Compound	Symmetry	System	Theory	Result
In4Sn3Pb	I-42m	-	r²SCAN+SOC	density of states N(E) averaged over approximately E_F ± 0.2 eV 0.479 states/eV per atom
ordered In0.5Ga0.5Se	No. 156	[11-20] axis strained uniaxially by +3%	PBEsol+D3(BJ)	volume per atom 26 Å^3/atom